DFT results

| Formula | Space group | System | Functional | Remark | Result |
|---|---|---|---|---|---|
| a single In adatom on TiN(111), with a full layer of NH in the places of the next N | - | - | transition-state theory on rev-vdW-DF2 with r2SCAN+rVV10's prefactor | the same calculation in r2SCAN+rVV10 missed its lab check on barriers; an idealized termination | surface-diffusion hop rate per path, lowest-barrier direction, 25 °C 5.4e+08 s⁻¹; surface-diffusion hop rate per path, lowest-barrier direction, 100 °C 2.9e+09 s⁻¹; surface-diffusion hop rate per path, lowest-barrier direction, 250 °C 2e+10 s⁻¹; surface-diffusion hop rate per path, lowest-barrier direction, 400 °C 5.9e+10 s⁻¹ |
| diamond cubic Si | Fd-3m | interstitial Cl, charge 0, spin 1/2, about C2 symmetry, nucleus: Si with 4 Si at 2.35 to 2.36 Å, 4.46 Å from the atom with the most spin, mean of 2 alike | DD-PBE0 on HSE06 geometries | the cell is far too small for this state; sensitive to the k-mesh | site spin magnetisation (Voronoi-cell integration) 0.005 electrons |
| alpha-quartz GeO2 | P3121 | Mg on Ge's site, net spin 4 μB at charge +2 and 3 μB at charge +1, in a metastable form at charge +1 | HSE06 | it has rearranged away from the named sites; the same atoms are lower as another defect; the spin is unsure; such values missed their lab check | photoluminescence linewidth at 0 K for recombination of a conduction-band electron with the defect in charge state +2 0.44 eV |
| Ti(CH3)2Cp adsorbed on Si/Ti-terminated Ti5Si3(0001) | - | - | RPBE//rev-vdW-DF2 | the same calculation in rev-vdW-DF2 missed its lab check; the program warned about an electronic state | formation energy referenced to solid Ti and gas-phase CH₄ and H₂ 6.21 eV |